First-principles data

| Crystal | System | Theory | Remark | Energy of the heaped or upright form less the flat-lying form [eV] |
|---|---|---|---|---|
| a 4-atom Al cluster on W(110) | unreacted with the surface | DFT (PBEsol) | the same calculation in r2SCAN+rVV10 missed its lab check | 1.56 |
| a 4-atom Ru cluster on monolayer 1T-HfS2 | unreacted with the surface | r2SCAN+rVV10 | this method missed its lab check; rests on an intact structure that is metastable against reacting with the surface; the flat form isn't level | 2.27 |